Simulation summary

compound  space group  method  remark  enthalpy of mixing ΔH_mix from the Cm end members InGa₂N₃ and InSc₂N₃ [meV atom⁻¹]
Ga₃ScIn₂N₆  Cm  MACE-MPA-0 (machine-learned potential)  doubtful: the cell and its end members may not have kept one structure  35.06